1. cubic La3Tl (Pm-3m, no. 221), +2.4% biaxial (001) strain at constant perpendicular cell length: rev-vdW-DF2 electronic DOS in a window of about ±0.2 eV centered on the Fermi energy 1.367 states/eV per atom, mean carrier speed at the Fermi energy 2.796 10⁵ m/s
2. rhombohedral Ti2TaNbN4 (R3m, no. 160), (0001)-plane biaxial strain: +1.6%: DFT (PBEsol) electronic DOS in a window of about ±0.2 eV centered on the Fermi energy 0.442 states/eV per atom, strain energy 6.682 meV per atom, mean in-plane stress σ∥ (positive = tensile) 6.818 GPa